Formula & Space group & System & Functional & Remark & Result \\
\hline
polar orthorhombic hafnium oxide & Pca2$_{1}$, no. 29 & oxygen-site carbon (CO), oxygen site having 3 hafnium neighbours, mean distance 2.10 Å, excess of spin-up over spin-down worth 0 μB at charge 0 and 1 μB at charge -1, charge -1 relaxed to a metastable form & DD-r2SCAN & a lower electronic state was found; such values missed their lab check & relaxation energy (charge 0, from the geometry of charge -1) 1.27 eV; relaxation energy (charge -1, from the geometry of charge 0) 3.40 eV \\
wurtzite gallium nitride & P6$_{3}$mc, no. 186 & complex formed by a nitrogen monovacancy and gallium-site iron (VN–FeGa), total spin moment of 5 μB in the +3 charge state and 4 μB in the +2 charge state, with a metastable structure in the +3 charge state & r2SCAN & one charge would lose its carrier to a band; from an extrapolated curve; such values missed their lab check & relaxation energy (charge +3, from the geometry of charge +2) 0.41 eV; Huang Rhys factor (charge +3, from the geometry of charge +2) 15 \\
4H-silicon carbide & - & complex formed by silicon-site vanadium and carbon-site chlorine, on the quasi-cubic site of C and the quasi-cubic site of Si, net spin 1 μB at charge +3 and 2 μB at charge +2 & HISS & such values missed their lab check & relaxation energy (charge +3, from the geometry of charge +2) 0.54 eV; Huang Rhys factor (charge +3, from the geometry of charge +2) 11; effective phonon energy (charge +3, along the +3/+2 configuration coordinate) 45 meV; relaxation energy (charge +2, from the geometry of charge +3) 0.55 eV; Huang Rhys factor (charge +2, from the geometry of charge +3) 11; effective phonon energy (charge +2, along the +3/+2 configuration coordinate) 45 meV \\
zinc-blende gallium arsenide & - & gallium antisite on the arsenic site (GaAs), overall spin moment 1 μB when the defect charge is -1, 0 μB when it is -2 & r2SCAN & such values missed their lab check & relaxation energy (charge -1, from the geometry of charge -2) 0.14 eV; Huang Rhys factor (charge -1, from the geometry of charge -2) 8.9; effective phonon energy (charge -1, along the -1/-2 configuration coordinate) 15 meV; relaxation energy (charge -2, from the geometry of charge -1) 0.19 eV; Huang Rhys factor (charge -2, from the geometry of charge -1) 10; effective phonon energy (charge -2, along the -1/-2 configuration coordinate) 18 meV \\
beta-Si3N4 & P63/m & Al on Si's site next to C on Si's site, net spin 0 μB at charge -1 and 1 μB at charge -2 & HSE06 & the pair isn't bound at some charges; from an extrapolated curve; such values missed their lab check & relaxation energy (charge -2, from the geometry of charge -1) 2.09 eV; Huang Rhys factor (charge -2, from the geometry of charge -1) 49 \\
B1 magnesium oxide & - & magnesium-site iron (FeMg), overall spin moment 4 μB when the defect charge is +2, 5 μB when it is +1 & HSE06 & from an extrapolated curve; such values missed their lab check & relaxation energy (charge +2, from the geometry of charge +1) 1.19 eV; Huang Rhys factor (charge +2, from the geometry of charge +1) 18 \\
α-Al2O3 & R-3c & interstitial Pt, net spin 1 μB at charge -1 and 0 μB at charge -2, in a metastable form at charge -2 & r2SCAN & one charge is never the lowest (negative U); such values missed their lab check & relaxation energy (charge -1, from the geometry of charge -2) 1.35 eV; Huang Rhys factor (charge -1, from the geometry of charge -2) 39; effective phonon energy (charge -1, along the -1/-2 configuration coordinate) 27 meV; relaxation energy (charge -2, from the geometry of charge -1) 1.55 eV; Huang Rhys factor (charge -2, from the geometry of charge -1) 30; effective phonon energy (charge -2, along the -1/-2 configuration coordinate) 43 meV \\
m-zirconia & - & zirconium-site cadmium (CdZr), overall spin moment 2 μB when the defect charge is +2, 1 μB when it is +1 & DD-r2SCAN & the same atoms are lower as another defect; from an extrapolated curve; such values missed their lab check & relaxation energy (charge +2, from the geometry of charge +1) 1.12 eV; Huang Rhys factor (charge +2, from the geometry of charge +1) 31 \\